DFT results

Mg2SiO4 (P-3m1), started as C2/m | DFT-r2SCAN | total-energy difference E − E_Pnma 232.7 meV per atom
cubic titanium dioxide (Fm-3m, cubic) | Buckingham (force field) | total-energy difference E − E_Pnma -150.3 meV per atom
rock-salt tin selenide (Fm-3m, cubic) | rev-vdW-DF2 | total-energy difference E − E_Pnma -2.37 meV per atom
calcite calcium carbonate | DFT-PBEsol | total-energy difference E − E_Pnma -12.23 meV per atom
HAlO2 (Pmmn) | MACE-MPA-0+D3(BJ) (machine-learned potential) | total-energy difference E − E_Pnma 56.50 meV per atom
cubic NiSi (nickel monosilicide) (Fm-3m, cubic) | DFT (LDA) (remark: doubtful: it includes the strain energy of another functional's geometry) | total-energy difference E − E_Pnma 561.6 meV per atom
monoclinic Al2SiO5 (C2/c, monoclinic) | rSCAN (remark: doubtful: it includes the strain energy of another functional's geometry) | total-energy difference E − E_Pnma 78.00 meV per atom
hexagonal BiF3 (bismuth trifluoride) (P6_3/mmc, hexagonal) | DFT-PBE | total-energy difference E − E_Pnma 61.50 meV per atom
PtSi (Fm-3m) | PET-MAD-S 1.6 (machine-learned potential) | total-energy difference E − E_Pnma 379.2 meV per atom